| Crystal | System | Method | Distance from the Si atom to its nearest neighbour, Cd (charge -1) [Å] | Displacement of the Si atom from the lattice site (charge -1) [Å] |
|---|---|---|---|---|
| zinc blende cadmium monosulfide | silicon dopant on a sulfur site (Si_S) | HSE06 | 2.47 | 0.09 |